- clean Ge(001)-2x1, reaction B (adatom) + Ge (top layer) → B (top layer) + Ge (adatom) (incorporation of an adatom), surface supercell of 2.56 nm²: r2SCAN+rVV10 bond length averaged over the B adatom's bonds to the host lattice 2.06 Å
- SiF₂ adsorbed on single-layer MoS₂ without a substrate, molecular adsorbate, areal density 0.72 nm⁻²: r2SCAN+rVV10 adsorption-induced deformation energy of the surface 0.00 eV, adsorbate strain energy (distortion/interaction analysis) 0.00 eV, adsorbate-surface interaction energy E_int at the adsorbed geometry -0.36 eV, nonlocal dispersion contribution to the adsorption energy -0.18 eV, ZPE change on adsorption 0.02 eV, harmonic wavenumber of the highest-frequency adsorbate mode 828 cm⁻¹
- amorphous form of InGaZnO₄, Ga atom (bonded to 4 O; 3.57 Å from the defect) at interstitial H (charge +1; as a hydroxyl; nearest metals Ga at 2.4 Å, Ga at 2.6 Å, In at 2.7 Å, In at 2.8 Å and In at 2.8 Å): DFT (r2SCAN) (remark: such values missed their lab check; a learned potential made the glass) ⁷¹Ga quadrupole coupling C_Q (eQV_zz/h) -14.8 MHz, EFG tensor asymmetry 0.69
- gaseous SnMe3(NEt2)⁺, doublet, cation of: (diethylamido)trimethyltin: ωB97X-D3(BJ) distance from central Sn to ligand C 2.111 Å, Sn–N separation 2.184 Å, smallest C–Sn–C valence angle 116 degrees, maximum bond angle θ(C-Sn-C) 118 degrees, minimum C-Sn-N angle 100 degrees, largest ∠C–Sn–N 102 degrees
- initial intermediate in aqueous-phase Si–O bond breaking by H₃PO₄ in the Si(OSiH₃)₂F–OSiH₃ cluster model of SiO₂, 3 further explicit waters, etchant at 1 mol/L, associative path; at this point: adduct: B3LYP-D4/C-PCM Si(central)–O(leaving) bond length 1.644 Å
- Mo⁺ + PF₃ + 2e⁻ product channel in the electron ionization of gas-phase Mo(PF₃): r2SCAN-D4//ωB97X-D3(BJ) (remark: not checked against measurements; a ground state's spin is unsure) thermochemical reaction threshold ΔE(0 K) 7.66 eV
- bare anatase TiO₂(101), etch step CHF3(g) → CHF2 (on 1 O and 1 Ti) + F (on 1 Ti) (CHF3 breaking its C-F bond), cell area 1.16 nm²: rev-vdW-DF2//r2SCAN+rVV10 (remark: not checked against measurements) energy barrier from the adsorbed state 1.56 eV, relative energy of the transition state, with the separated reactants as zero 1.19 eV, activation barrier in the reverse direction 2.30 eV, effective barrier, defined as the largest rise from any state to a later state 1.56 eV
- gas-phase dissociation ScCl2(OMe) → ScCl(OMe) + Cl: B2GP-PLYP-D3(BJ)//ωB97X-D3(BJ) (remark: not checked against measurements) bond strength (BDE, 0 K) 5.26 eV
- Si(100)-(2×1), with one H on each dimer atom, etch step H2O2(g) → H2O (near the surface, with no covalent bond to it) + O (on its neighbour Si and the site's own Si), with the surface's Si-Si (the named bond) parted (the first reaction of H2O2 near the Si-Si back bond of (*Si)2(*SiH)SiF), 1.18 nm² cell: transition-state theory on RPBE//r2SCAN+rVV10 (remark: r2SCAN+rVV10 missed its lab check on barriers; another bond may react more easily) log10 of the reaction rate per free site (s⁻¹) from the gas at 1 Torr and 25 °C -12.2, log10 of the reaction rate per free site (s⁻¹) from the gas at 1 Torr and 250 °C -6.2, log10 of the reaction rate per free site (s⁻¹) from the gas at 1 Torr and 600 °C -2.8
- bare W(110) surface, reaction [C4H7O]* + Hf(NMe2)4 → NMe2* + [C4H7O]Hf(NMe2)3* (Hf(NMe2)4 = tetrakis(dimethylamido)hafnium) at a full inhibitor layer of butanal (bound by butanal → C4H7O* + ½ H2; 4.0 per nm²), at a gas pressure of 10 Pa, in a 1.48 nm² simulation cell: transition-state theory on r2SCAN+rVV10 (remark: not checked against measurements; from a constrained structure, not a true saddle; with estimated vibrations) log10 of the first-order pre-exponential factor for reaction of the adsorbed species in s⁻¹ at 250 °C 8.5, log10(k/s⁻¹) from the adsorbed state at 250 °C -26.2
- reaction Ru(EtCp)(dmpd)* → Ru(dmpd)* + (EtCp)* on Ru(0001) precovered with 1.3 (EtCp) per nm², 1.59 nm² cell, dmpd: 2,4-dimethylpentadienyl: RPBE//rev-vdW-DF2 (remark: DFT didn't follow the whole path; the saddle is mainly another motion than the bond's breaking; the clean surface's value is doubtful) ΔE_a,app (covered − clean), with gas-phase reference states 0.74 eV
- baddeleyite-type hafnium dioxide, defect pair of lanthanum at the hafnium position and the oxygen vacancy, charge +2, spin 1/2, on the O site with 3 Hf at a mean 2.08 Å, about C1 symmetry, nucleus: O with 2 Hf at 1.98 to 2.17 Å and 1 La at 2.40 Å, 2.39 Å from the atom with the most spin: r2SCAN on HSE06 geometries quadrupolar coupling constant χ of oxygen-17 -4.20 MHz, atomic spin population (Voronoi partitioning) 0.254 electrons
- the product complex of the gas-phase ligand exchange GeCl4 + Al(C2H5)3 → GeCl3CH2CH3 + Al(C2H5)2Cl, singlet: PW6B95-D3(BJ)//ωB97X-D3(BJ) (remark: not checked against measurements) enthalpy relative to the separated reactants at 298 K -183.3 kJ/mol
- amorphous In-Ga-Zn oxide (In:Ga:Zn = 4:2:3), metal with a share of the trapped electrons at an O vacancy (charge 0): HSE06 ΔSCF on r2SCAN geometries (remark: not checked against measurements; a learned potential made the glass; some sites may ionize in a larger cell; some sites include a lasting rearrangement of the glass) In 3d ⟨ΔE_b⟩ over 21 In sites (zero at the mean In binding energy of the film without defects) -0.38 eV, In 3d XPS binding-energy shift from the element's average in the defect-free film (lowest of 21 sites occupied by In) -1.06 eV, highest In 3d core-level shift among 21 In sites, relative to the mean In 3d binding energy of the defect-free film 0.08 eV, In 3d XPS BE shift variability between sites where the probed atom is In (1 SD, n = 21) 0.29 eV, mean In 3d core-level binding-energy shift over the 3 sites bonded to 3 O (relative to the In mean in the defect-free film) -0.19 eV, mean In 3d core-level binding-energy shift over the 11 sites bonded to 4 O (relative to the In mean in the defect-free film) -0.39 eV
- Pt2Al3 (space group P-3m1), Al on Pt's site: r2SCAN + defect scattering theory (remark: not checked against measurements) direction-averaged residual resistivity per atomic percent in the dilute limit 9.25 μΩ cm per at.%, dρ_0,a/dc (c → 0) 5.35 μΩ cm per at.%, dilute-limit defect resistivity per at.% for current along c 17.0 μΩ cm per at.%
- an O vacancy near the interface of amorphous HfO2 on monolayer WSe2, 4.2 Å into the amorphous HfO2 from interface 2, at a site bonded to 3 Hf: r2SCAN+rVV10 (remark: one site in one model; a nearby site is lower; a lower state of another sort isn't counted; not converged with the cell's size; a lower structure may be missing; the same calculation in HSE06 missed its lab check) effective correlation energy U_eff at charge state +1 -0.52 eV